First-principles data

the Wannier-Mott model (on r²SCAN's masses and permittivity) gives orthorhombic CdIn₂GeN₄ [Pmn2₁, #31] (remark: by the Wannier-Mott model) a lowest singlet exciton binding energy based on G0W0 quasiparticle energies of 0.016 eV.

the Wannier-Mott model (on r²SCAN's masses and permittivity) predicts that tetragonal In₂GeSe [I4̄2d, #122] (remark: by the Wannier-Mott model) has a lowest singlet exciton binding energy based on G0W0 quasiparticle energies of 0.001 eV.

the Wannier-Mott model (on r²SCAN's masses and permittivity) predicts that NaInGeSe4 [P21/c] (remark: by the Wannier-Mott model) has a lowest singlet exciton binding energy based on G0W0 quasiparticle energies of 0.104 eV.